Relaxed structures from a DFT study of Mn on In's site at the In core of the perfect 60° dislocation in InP (F-43m)

They can include metastable forms and reference structures, such as a clean host or a free molecule. Learned potentials proposed many of the starting structures, and made any amorphous part.

The defect in the dipole's cell (In287MnP288, charge -1, net moment 5 μB), relaxed in r2SCAN:
576
Lattice="19.6787 -20.5315 -0.9592 23.5939 20.5315 0.4259 0 0 16.707" pbc="T T T"
P 25.763 -0.461 -0.331
P 23.94 -3.842 -0.059
In 19.053 -2.974 -0.065
In 26.351 -2.972 -0.053
P 16.712 -3.882 0.041
P 21.715 -7.254 0.126
P 29.093 -7.183 0.139
In 24.12 -6.401 0.093
P 31.576 -3.557 0.097
P 21.515 -17.534 0.211
In 23.972 -16.658 0.204
P 24.138 -14.09 0.224
In 26.585 -13.255 0.23
P 26.645 -10.668 0.193
In 21.779 -9.815 0.201
In 29.08 -9.797 0.218
In 16.907 -6.421 0.209
In 31.518 -6.21 0.194
P 11.419 -0.633 0.238
In 16.8 -16.682 0.27
P 16.949 -14.127 0.338
In 19.343 -13.242 0.264
P 19.381 -10.685 0.262
In 14.618 -9.853 0.398
P 14.552 -7.322 0.41
In 34.202 -2.875 0.409
P 12.242 -10.72 0.535
In 12.062 -3.087 0.454
In 9.825 -6.622 0.642
P 42.136 -0.466 0.583
In 37.451 0.44 0.613
P 34.98 -0.399 0.69
P 7.411 -7.338 0.766
P 9.803 -4.132 0.801
P 37.996 2.958 0.767
In 5.355 -2.936 0.932
In 33.383 4.05 0.924
In 35.839 7.292 0.887
P 31.023 3.17 0.982
P 33.428 6.561 0.993
P 6.036 -0.449 1.141
In 1.314 0.464 1.105
In 28.69 7.32 1.118
In 31.013 10.674 1.1
In 8.569 0.383 1.165
P 9.212 2.898 1.194
P 28.621 9.854 1.203
In 11.795 3.607 1.279
In 26.466 3.866 1.328
P 11.774 6.256 1.256
P 26.323 6.418 1.305
In 14.189 7.212 1.322
P 14.208 9.829 1.259
P 21.488 9.811 1.343
In 16.646 10.674 1.326
In 23.889 10.687 1.306
P 23.951 13.246 1.346
P 16.726 13.258 1.328
In 26.347 14.145 1.297
P 16.858 2.956 1.446
P 19.117 6.389 1.384
In 21.525 7.247 1.371
In 19.173 14.094 1.368
P 19.4 16.656 1.435
P 26.543 16.697 1.394
In 21.858 17.546 1.438
P 14.922 -0.556 1.468
P 24.113 2.964 1.475
In 19.268 3.823 1.475
In 17.264 0.404 1.634
P 22.161 -0.461 1.728
P 29.322 -0.404 1.723
In 24.525 0.433 1.717
P 20.284 -3.849 2.044
In 22.667 -2.986 2.003
In 31.41 0.912 2.027
P 27.684 -3.796 2.071
In 15.501 -3.006 2.111
In 30.122 -2.866 2.122
P 25.377 -7.241 2.193
In 20.489 -6.4 2.207
In 27.799 -6.371 2.21
P 17.934 -17.57 2.348
In 20.352 -16.661 2.305
P 20.524 -14.102 2.346
In 22.94 -13.232 2.313
P 22.993 -10.666 2.291
P 30.279 -10.721 2.319
In 25.414 -9.815 2.274
P 18.111 -7.277 2.297
P 32.73 -7.156 2.306
In 15.799 -13.238 2.435
In 18.188 -9.824 2.354
P 15.807 -10.699 2.475
In 13.361 -6.483 2.512
In 35.203 -6.383 2.454
P 13.222 -3.962 2.521
P 35.391 -3.806 2.503
In 11.045 -9.916 2.639
In 37.908 -2.989 2.567
P 11.015 -7.406 2.713
P 38.559 -0.482 2.691
In 41.01 0.432 2.676
In 34.024 0.679 2.832
In 6.285 -6.447 2.872
In 8.774 -3.179 2.918
In 36.928 3.919 2.863
P 6.372 -3.91 3.001
P 34.537 3.165 2.988
P 37.008 6.446 2.96
In 29.923 4.033 3.117
In 32.252 7.363 3.097
P 2.443 -0.429 3.191
In 4.913 0.462 3.225
P 5.478 2.993 3.25
P 29.863 6.545 3.232
P 32.216 9.88 3.176
P 9.522 -0.735 3.285
In 7.989 3.797 3.278
P 8.105 6.383 3.282
In 10.57 7.189 3.332
In 27.452 10.712 3.299
In 13.005 10.751 3.332
In 13.557 0.256 3.431
P 13.138 2.841 3.39
P 15.452 6.371 3.427
In 25.124 7.274 3.388
P 17.863 9.811 3.42
P 25.069 9.827 3.389
In 20.285 10.665 3.432
P 27.482 13.254 3.371
In 22.781 14.111 3.442
P 27.643 3.013 3.45
In 15.555 3.782 3.502
In 22.902 3.841 3.548
P 22.739 6.396 3.463
In 17.877 7.233 3.463
P 20.363 13.231 3.453
P 23.007 16.669 3.519
In 25.429 17.587 3.494
P 20.519 2.969 3.584
P 18.543 -0.457 3.766
P 25.759 -0.468 3.841
In 20.917 0.426 3.781
In 28.078 0.507 3.769
P 23.936 -3.845 4.118
In 19.054 -2.974 4.111
In 26.347 -2.982 4.123
P 16.713 -3.881 4.218
P 21.714 -7.256 4.302
P 29.092 -7.185 4.316
In 24.119 -6.405 4.269
P 31.578 -3.561 4.273
P 21.515 -17.535 4.387
In 16.799 -16.682 4.444
In 23.973 -16.658 4.38
P 24.138 -14.09 4.401
In 26.584 -13.256 4.406
In 19.342 -13.242 4.439
P 19.379 -10.686 4.439
P 26.645 -10.668 4.37
In 21.778 -9.816 4.378
In 29.08 -9.798 4.395
In 16.908 -6.42 4.385
In 31.519 -6.214 4.371
P 11.419 -0.633 4.414
P 16.948 -14.127 4.513
In 14.621 -9.851 4.575
P 14.552 -7.32 4.587
In 12.062 -3.086 4.631
In 34.206 -2.885 4.586
P 12.243 -10.714 4.712
In 9.826 -6.62 4.819
P 42.135 -0.465 4.759
In 37.471 0.438 4.789
P 7.411 -7.335 4.943
P 35.006 -0.413 4.869
P 37.993 2.96 4.938
P 9.803 -4.131 4.978
In 5.355 -2.936 5.108
In 33.442 4.063 5.105
In 35.852 7.3 5.064
P 31.079 3.19 5.227
P 33.437 6.57 5.175
P 6.036 -0.449 5.318
In 8.569 0.383 5.342
In 1.314 0.464 5.282
In 28.667 7.34 5.336
In 31.017 10.678 5.28
P 9.213 2.898 5.371
P 11.774 6.256 5.433
P 14.209 9.829 5.436
P 28.62 9.868 5.38
In 11.796 3.608 5.456
In 26.454 3.876 5.533
P 26.313 6.422 5.481
In 14.19 7.212 5.499
In 21.524 7.249 5.548
P 21.487 9.812 5.52
In 16.647 10.674 5.503
In 23.888 10.689 5.483
P 23.951 13.247 5.523
P 16.726 13.258 5.505
In 19.173 14.094 5.545
In 26.347 14.146 5.472
P 14.922 -0.556 5.645
P 16.857 2.956 5.623
P 19.117 6.39 5.561
P 19.4 16.657 5.611
P 26.543 16.697 5.571
In 21.859 17.546 5.615
P 24.109 2.961 5.652
In 19.266 3.824 5.653
In 17.263 0.404 5.811
P 22.164 -0.461 5.905
P 29.318 -0.413 5.903
In 24.53 0.43 5.896
P 20.284 -3.849 6.221
P 27.682 -3.799 6.249
In 22.666 -2.986 6.181
In 31.424 0.869 6.175
In 15.501 -3.006 6.287
In 30.123 -2.881 6.299
P 25.376 -7.242 6.37
In 20.489 -6.399 6.384
In 27.799 -6.375 6.387
P 17.933 -17.569 6.523
In 20.352 -16.661 6.48
P 20.523 -14.102 6.522
In 22.94 -13.232 6.49
P 22.993 -10.666 6.468
P 30.278 -10.721 6.496
In 18.189 -9.823 6.531
In 25.414 -9.816 6.451
P 18.111 -7.276 6.474
P 32.73 -7.158 6.484
In 15.802 -13.237 6.613
In 35.203 -6.386 6.631
P 15.808 -10.698 6.652
In 13.362 -6.482 6.689
P 13.222 -3.961 6.698
P 35.392 -3.808 6.683
In 37.908 -2.99 6.745
In 11.048 -9.913 6.817
P 11.016 -7.404 6.89
P 38.564 -0.483 6.873
In 41.014 0.432 6.855
In 6.286 -6.446 7.05
In 34.042 0.682 6.994
In 36.943 3.92 7.044
In 8.774 -3.178 7.095
P 37.011 6.447 7.139
P 6.372 -3.909 7.178
P 34.552 3.165 7.175
In 29.916 4.046 7.337
In 32.258 7.369 7.282
P 2.442 -0.43 7.368
In 4.912 0.461 7.402
P 5.477 2.992 7.427
P 29.866 6.556 7.422
P 32.218 9.884 7.355
P 9.522 -0.734 7.462
In 7.988 3.796 7.455
P 8.105 6.383 7.459
In 10.57 7.189 7.509
In 13.005 10.75 7.509
In 27.449 10.719 7.482
P 27.481 13.259 7.549
In 13.557 0.257 7.608
P 13.139 2.841 7.567
P 27.644 3.014 7.635
P 15.453 6.371 7.604
P 22.738 6.395 7.64
In 17.877 7.234 7.641
In 25.12 7.276 7.575
P 17.863 9.811 7.598
P 25.069 9.828 7.566
In 20.285 10.665 7.61
P 20.363 13.232 7.631
In 22.782 14.111 7.62
In 15.556 3.783 7.68
In 22.901 3.84 7.729
P 23.007 16.669 7.697
In 25.43 17.585 7.672
P 20.518 2.968 7.761
P 18.544 -0.456 7.942
P 25.765 -0.466 8.02
In 20.918 0.425 7.958
In 28.085 0.506 7.959
P 23.936 -3.844 8.295
In 19.054 -2.974 8.289
In 26.348 -2.982 8.302
In 24.12 -6.404 8.447
P 16.713 -3.881 8.395
P 26.644 -10.669 8.547
P 21.714 -7.255 8.479
P 29.092 -7.186 8.493
In 31.519 -6.216 8.549
P 31.576 -3.562 8.451
P 21.513 -17.534 8.564
In 16.805 -16.681 8.622
In 23.971 -16.659 8.557
P 24.138 -14.09 8.578
In 26.584 -13.256 8.583
In 19.343 -13.242 8.617
P 19.38 -10.685 8.616
In 21.779 -9.815 8.555
In 29.079 -9.799 8.572
In 16.908 -6.419 8.562
P 11.419 -0.632 8.591
P 16.95 -14.126 8.691
In 14.622 -9.85 8.753
P 14.553 -7.32 8.764
In 12.062 -3.085 8.809
In 34.205 -2.884 8.763
P 12.244 -10.714 8.89
P 42.134 -0.465 8.94
In 9.826 -6.619 8.997
P 34.996 -0.409 9.045
In 37.466 0.438 8.967
P 7.411 -7.334 9.12
P 38.001 2.958 9.119
P 9.803 -4.13 9.155
In 35.854 7.3 9.244
In 5.355 -2.937 9.286
In 33.447 4.064 9.291
P 31.089 3.187 9.413
P 33.439 6.571 9.356
P 6.036 -0.449 9.495
In 8.569 0.383 9.519
In 1.313 0.464 9.46
P 9.212 2.898 9.548
In 28.666 7.348 9.533
In 31.018 10.679 9.463
In 11.795 3.607 9.633
P 11.774 6.256 9.61
P 14.208 9.829 9.613
P 28.619 9.874 9.559
In 26.456 3.876 9.728
P 19.118 6.39 9.739
P 26.314 6.422 9.661
In 14.189 7.212 9.676
In 21.526 7.248 9.729
P 21.488 9.811 9.698
In 16.646 10.674 9.681
In 23.889 10.687 9.664
P 23.951 13.246 9.7
P 16.725 13.258 9.683
In 19.173 14.094 9.722
In 26.348 14.144 9.653
P 26.543 16.695 9.749
P 14.923 -0.555 9.821
P 16.861 2.957 9.801
P 24.11 2.961 9.83
In 19.271 3.824 9.834
P 19.4 16.657 9.79
In 21.858 17.546 9.793
In 17.264 0.405 9.988
P 22.165 -0.46 10.081
P 29.321 -0.408 10.091
In 24.531 0.43 10.076
P 20.285 -3.848 10.397
P 27.683 -3.797 10.427
In 22.667 -2.985 10.359
In 31.419 0.88 10.408
P 25.377 -7.241 10.547
In 15.502 -3.005 10.465
In 30.123 -2.878 10.478
P 22.993 -10.665 10.645
In 25.414 -9.815 10.628
In 20.49 -6.399 10.562
In 27.799 -6.373 10.565
P 17.933 -17.57 10.703
In 20.352 -16.661 10.658
P 20.523 -14.102 10.7
In 22.94 -13.232 10.667
P 30.278 -10.721 10.673
In 18.19 -9.823 10.709
P 18.112 -7.275 10.651
P 32.729 -7.156 10.662
In 15.803 -13.236 10.791
P 15.809 -10.697 10.829
In 35.203 -6.383 10.809
In 13.362 -6.482 10.866
P 13.223 -3.96 10.875
P 35.39 -3.806 10.861
In 37.907 -2.989 10.922
In 11.046 -9.914 10.996
In 41.007 0.432 11.034
P 11.016 -7.404 11.067
P 38.555 -0.481 11.054
In 6.285 -6.447 11.228
In 34.046 0.688 11.178
In 36.949 3.922 11.222
In 8.774 -3.179 11.273
P 37.013 6.449 11.318
P 6.372 -3.911 11.355
P 34.562 3.167 11.355
P 2.442 -0.429 11.545
In 29.928 4.042 11.531
In 32.254 7.364 11.468
P 32.218 9.881 11.534
P 9.522 -0.735 11.639
In 4.912 0.462 11.579
P 5.477 2.993 11.604
In 7.988 3.796 11.632
P 8.105 6.383 11.636
P 29.863 6.555 11.605
P 13.138 2.841 11.743
In 10.57 7.189 11.686
P 25.071 9.825 11.745
In 27.453 10.711 11.67
In 13.005 10.751 11.687
P 27.483 13.254 11.728
In 13.557 0.256 11.784
P 27.649 3.016 11.82
P 15.452 6.371 11.781
P 22.742 6.394 11.819
In 17.877 7.233 11.818
In 25.128 7.272 11.763
P 17.863 9.811 11.774
In 20.285 10.665 11.787
P 20.363 13.231 11.807
In 22.781 14.111 11.797
In 25.429 17.586 11.848
P 20.528 2.971 11.941
In 15.555 3.782 11.856
In 22.916 3.839 11.917
P 23.007 16.669 11.873
P 18.545 -0.455 12.119
In 20.92 0.427 12.135
In 28.081 0.51 12.147
P 25.76 -0.465 12.2
P 23.937 -3.844 12.472
In 19.055 -2.972 12.466
In 26.348 -2.978 12.48
In 24.12 -6.403 12.624
P 16.714 -3.88 12.571
P 31.576 -3.558 12.629
P 21.514 -17.534 12.741
In 23.972 -16.658 12.734
P 26.645 -10.668 12.724
In 21.779 -9.815 12.732
In 29.079 -9.797 12.749
P 21.715 -7.255 12.656
P 29.092 -7.184 12.671
In 16.909 -6.418 12.739
In 31.518 -6.212 12.727
In 16.801 -16.682 12.801
P 24.138 -14.09 12.755
In 26.584 -13.255 12.76
In 19.343 -13.242 12.794
P 19.381 -10.685 12.793
P 11.419 -0.633 12.768
P 16.949 -14.127 12.869
In 14.622 -9.849 12.93
P 14.554 -7.318 12.941
In 34.202 -2.877 12.941
In 12.062 -3.086 12.985
P 12.246 -10.712 13.066
P 42.133 -0.465 13.115
In 9.825 -6.622 13.174
P 34.983 -0.403 13.235
In 37.453 0.439 13.151
P 7.411 -7.337 13.298
P 9.803 -4.132 13.332
P 37.997 2.958 13.301
In 35.848 7.302 13.422
In 5.355 -2.936 13.462
In 33.432 4.06 13.465
P 33.439 6.572 13.54
In 1.313 0.464 13.636
P 31.063 3.269 13.638
In 31.015 10.675 13.642
P 6.036 -0.449 13.672
In 8.569 0.383 13.696
P 9.212 2.898 13.725
P 28.624 9.853 13.741
In 11.795 3.607 13.809
P 11.774 6.256 13.787
P 26.324 6.416 13.84
In 28.694 7.317 13.753
P 14.208 9.829 13.79
In 23.89 10.687 13.84
In 26.347 14.145 13.828
P 19.118 6.389 13.915
In 14.189 7.212 13.852
In 21.526 7.247 13.904
P 21.488 9.811 13.874
In 16.646 10.674 13.857
P 23.952 13.246 13.877
P 16.725 13.259 13.859
In 19.173 14.094 13.899
P 26.543 16.697 13.925
P 14.922 -0.557 13.998
P 16.858 2.955 13.976
P 24.14 2.971 14.013
In 19.268 3.823 14.007
In 26.509 3.868 13.952
P 19.399 16.657 13.966
In 21.858 17.546 13.969
In 17.263 0.403 14.164
P 22.166 -0.458 14.258
P 29.317 -0.393 14.276
In 24.531 0.438 14.256
In 22.668 -2.983 14.536
P 20.286 -3.847 14.574
P 27.687 -3.791 14.603
In 15.501 -3.007 14.641
In 31.373 0.974 14.571
P 25.379 -7.239 14.724
In 20.49 -6.398 14.738
In 27.8 -6.367 14.741
In 30.125 -2.855 14.654
In 20.352 -16.661 14.835
In 22.94 -13.231 14.844
P 22.994 -10.665 14.821
P 30.278 -10.721 14.85
In 25.415 -9.813 14.805
P 18.112 -7.275 14.828
P 32.73 -7.156 14.838
P 17.933 -17.57 14.88
P 20.524 -14.101 14.877
In 18.189 -9.823 14.885
In 15.801 -13.236 14.968
P 15.809 -10.697 15.006
In 13.359 -6.485 15.043
In 35.203 -6.382 14.985
P 35.389 -3.805 15.036
P 13.222 -3.963 15.052
In 37.906 -2.989 15.099
In 11.04 -9.923 15.171
P 11.014 -7.411 15.244
P 38.557 -0.483 15.229
In 41.008 0.432 15.209
In 6.286 -6.447 15.404
In 8.774 -3.178 15.449
In 33.99 0.694 15.357
In 36.934 3.921 15.401
P 6.372 -3.91 15.531
P 34.549 3.167 15.535
P 37.012 6.449 15.493
In 32.199 7.342 15.637
P 2.443 -0.429 15.721
Mn 29.964 4.002 15.682
P 32.215 9.866 15.709
P 9.522 -0.735 15.815
In 4.912 0.462 15.755
P 5.477 2.993 15.78
In 7.988 3.797 15.808
P 8.105 6.383 15.813
P 29.87 6.406 15.779
In 27.454 10.715 15.837
P 13.138 2.841 15.92
In 10.57 7.189 15.863
In 25.128 7.271 15.929
P 25.072 9.825 15.92
In 13.005 10.751 15.863
P 27.482 13.257 15.903
In 13.557 0.256 15.961
P 27.77 3.072 16.015
In 15.555 3.782 16.032
P 15.452 6.371 15.957
P 22.741 6.394 15.994
In 17.877 7.233 15.993
P 17.863 9.811 15.951
In 20.285 10.664 15.963
P 20.364 13.231 15.984
In 22.782 14.111 15.973
P 23.007 16.668 16.049
In 25.429 17.586 16.025
P 20.521 2.968 16.113
In 22.906 3.837 16.079
P 18.543 -0.457 16.296
In 20.917 0.425 16.31
In 28.065 0.561 16.312
